| Crystal | Symmetry | System | experimental value | Method | Remark | Result |
|---|---|---|---|---|---|---|
| orthorhombic Zn₃Sr₄Si | Pmm2, No. 25 | - | - | PET-MAD-S 1.6 (machine-learned potential) | - | compression modulus 29 GPa |
| tetragonal Zn₃P₂ | - | - | band gap 1.5 eV (300 K, direct) | DFT (r2SCAN) | - | computed minimum direct band gap 0.697 eV |
| monoclinic MgCd₃S₂Te₂ | Pm, No. 6 | - | - | MACE-MPA-0 (machine-learned potential) | - | compression modulus 41 GPa |
| triclinic C₁₀H₁₀AuN₂Te₈ | P-1, No. 2 | - | - | rVV10 | - | formation enthalpy 0.21 eV per atom |
| monoclinic VWTe₄ | Cm, No. 8 | - | - | SevenNet-0 (machine-learned potential) | doubtful: it includes the strain energy of another functional's geometry | formation enthalpy -0.29 eV per atom |
| orthorhombic W₃Ta | Immm, No. 71 | (100) in-plane biaxial strain of +1.5% | - | DFT (r2SCAN) | - | longest W bond length in the first coordination shell 2.820 Å; relative change in the (100) interplanar spacing -1.108 % |
| tetragonal Ru₂BaSiP | I4mm, No. 107 | ε_[001] = -1%, uniaxial | - | DFT (r2SCAN) | - | cell volume per atom 20.0 A^3/atom |
| tetragonal AlCo₂RuC | P4/mmm, No. 123 | - | - | DFT (PBEsol) | - | orbital magnetic moment μ_L of the most magnetic species -0.004 μB; Poisson's ratio (Hill) 0.271; longitudinal wave speed c_L in a polycrystal 7.499 km/s; transverse elastic wave velocity in the polycrystal 4.200 km/s; Debye temperature from elastic constants 628.6 K |